At the HSE level, substitutional Se on the N site at the AlN/GaN(0001) interface (2.85×10¹⁴ cm⁻²) shows a ΔE (substituting for N in bulk GaN, relative to the main interface site) of 0.00 eV, a ΔE vs. main interface site (N site, GaN atomic layer 4) of 0.00 eV, an energy at the N site in the second atomic layer of GaN relative to the main interface site of 0.07 eV and a ΔE (substituting for N in bulk AlN, relative to the main interface site) of 0.74 eV.
According to HSE, Sn substituting for Si at the NiSi2(110)/Si(110) interface (1.59×10¹⁴ cm⁻²) (remark: an idealized interface; the same calculation in r2SCAN failed its lab check) has a relative energy E_rel on an interior Si lattice site (main interface site taken as zero) of 0.21 eV, an energy for Si-site substitution in the third atomic layer of Si with respect to the main interfacial site of 0.19 eV, a substitutional impurity energy in the first atomic plane of silicon, referenced to the principal interfacial site of 0.00 eV, an energy with respect to the main interfacial site when replacing silicon in the first atomic layer of NiSi2 of 0.07 eV and a ΔE (substituting for Si in bulk NiSi2, relative to the main interface site) of 0.74 eV.